DFT results

* reaction Al(dmap)I* → AlI* + dmap* on Al/Cu-terminated η2-CuAl(001) (axes b < c < a), dmap: 1-dimethylamino-2-propoxide: harmonic transition-state theory on RPBE//rev-vdW-DF2 (remark: DFT didn't follow the whole path) 200 °C forward rate constant, log10(k/s⁻¹) 1.9, 300 °C forward rate constant, log10(k/s⁻¹) 3.8, 400 °C forward rate constant, log10(k/s⁻¹) 5.2, log10 of the backward rate constant in site⁻¹ s⁻¹ at 300 °C and unit coverages 8.1
* amorphous Ga-Zn oxide (Ga:Zn = 1:1), O atom (bonded to 1 Ga and 2 Zn; to 2 Ga and 2 Zn without the defect; 3.23 Å from the defect) at interstitial H (charge -1; as a hydroxyl; nearest metals Zn at 2.2 Å, Zn at 2.5 Å, Ga at 2.7 Å, Ga at 2.8 Å and Ga at 3.0 Å): HSE06 on r²SCAN geometries (remark: such values missed their lab check; a learned potential made the glass; metals trap two of the electrons) ¹⁷O quadrupolar coupling constant C_Q -3.50 MHz